Formula  Space group  observed  Method  B$_{0}$ [GPa]
rock-salt TiN  Fm-3m  bulk modulus 318 GPa (rock-salt)  GGA-PBEsol  302